## 3C-SiC (space group F-43m) doped with 3.0×10²¹ cm⁻³ N occupying 6.25% of the Si sites, without spin-orbit coupling, r2SCAN cell size and shape kept as before doping, periodically spaced neutral dopants, local point group 3m
HSE06 on r2SCAN geometries results
remark: not checked against measurements
ΔEC on doping (host-core aligned): 0.277 eV
Bloch character retained by the conduction band edge: 86 %
N-projected weight of the conduction-band edge: 2.3 %
CBM spin splitting (minority − majority): -0.050 eV

## α-alumina, complex of a missing Al atom and a F substitutional on O (VAl–FO), charge -1, spin 1/2, about C1 symmetry, nucleus: Al with 6 O at 1.85 to 1.97 Å, 4.01 Å from the atom with the most spin
r2SCAN on HSE06 geometries results
²⁷Al quadrupolar coupling constant: 2.40 MHz
net unpaired spin inside the atomic Voronoi polyhedron: 0.005 electrons